Calculated properties

AuPdTi (space group I4mm), -1% (110) biaxial strain; SCAN; D(E) averaged from about 0.2 eV below to about 0.2 eV above E_F 0.419 states/eV per atom; mean carrier speed at the Fermi energy 4.323 10⁵ m/s; elastic strain energy 3.874 meV/atom; average in-plane stress (tensile positive) -4.220 GPa
CuPN2 (space group I-42d), -2.4% biaxial strain in the (110) plane; r²SCAN+D3(BJ); frequency of the lowest Γ-point optical mode (negative values denote imaginary frequencies) 109.7 cm^-1; average electronic part of the relative permittivity 6.053; static refractive index n(0) averaged over directions 2.460